Calculated properties

formula  case  functional  remark  highest temperature of the ALD window, scanned from 50 to 400 °C [°C]
thermal ALD of Pt on Pt(111) from Pt(acac)2, then O3, then H2  doses: 10 Pa for 2 s then 100 Pa for 10 s then 100 Pa for 10 s, with 5 s purges, acac: acetylacetonate  a mean-field microkinetic model on rev-vdW-DF2 (worse than guessing on published processes)  this model missed its lab check; the model has no sink for the precursor's carbon, so any that stays limits growth; no sign that the precursor is stable; the precursor may go on decomposing, so the real window may end far lower; the film may be impure  400
ruthenium thermal ALD on Ru(10-11), metal precursor Ru(C5H4C2H5)2, co-reactant H2O  doses: 10 Pa for 2 s then 100 Pa for 10 s, with 5 s purges  a mean-field microkinetic model on r²SCAN+rVV10//rev-vdW-DF2 (worse than guessing on published processes)  this model missed its lab check; the model has no sink for the precursor's carbon, so any that stays limits growth; no sign that the precursor is stable  400
thermal ALD cycle Mo(C6H6)2/purge/O2/purge/H2/purge for Mo growth on Mo(111)  doses: 10 Pa for 2 s then 100 Pa for 10 s then 100 Pa for 10 s, with 5 s purges  a mean-field microkinetic model on optB88-vdW//rev-vdW-DF2 (worse than guessing on published processes)  this model missed its lab check; the model has no sink for the precursor's carbon, so any that stays limits growth; no sign that the precursor is stable; saturation is unsure, as dense layers rebuild the surface  400
thermal ALD of Rh on Rh(211) from Rh(cod)Cp, then O2, then H2  doses: 10 Pa for 2 s then 100 Pa for 10 s then 100 Pa for 10 s, with 5 s purges, cod: 1,5-cyclooctadiene  a mean-field microkinetic model on r²SCAN+rVV10//rev-vdW-DF2 (worse than guessing on published processes)  this model missed its lab check; every site acts as a step edge in the model; the precursor already loosens a ligand as it lands; the model has no sink for the precursor's carbon, so any that stays limits growth; no sign that the precursor is stable; saturation is unsure, as dense layers rebuild the surface; the slab's lower magnetic state isn't used  400
thermally activated ALD of Ir on iridium (111) with an Ir(hexafluoroacetylacetonato)(CO)2 half-cycle followed by the N2H4 half-cycle  doses: 10 Pa for 2 s then 100 Pa for 10 s, with 5 s purges, hfac: hexafluoroacetylacetonate  a mean-field microkinetic model on rev-vdW-DF2 (worse than guessing on published processes)  this model missed its lab check; the model has no sink for the precursor's carbon, so any that stays limits growth; no sign that the precursor is stable; rests on which adsorbates are assumed to crowd each other; the precursor may go on decomposing, so the real window may end far lower; the film may be impure  400
RhSi growth on the Si-terminated (011) surface of MnP-type RhSi (lattice parameters b < a < c) by thermal ALD with RhCl3 first, SiH4 second and H2 third  doses: 10 Pa for 2 s then 100 Pa for 10 s then 100 Pa for 10 s, with 5 s purges  a mean-field microkinetic model on r²SCAN+rVV10//rev-vdW-DF2 (worse than guessing on published processes)  this model missed its lab check; growth from the precursor alone may be false; some by-products' volatility is assumed; saturation is unsure, as dense layers rebuild the surface; a dose's limit may be the assumed depth at some temperatures; near this end, the deposit may be partly another silicide or the metal  250